According to r²SCAN+rVV10, a KPrS2(10-14)/Bi2OS2(001) junction has a work of separation of 0.432 J/m², a shortest distance across of 3.20 Å and an interface dipole of -0.199 eV.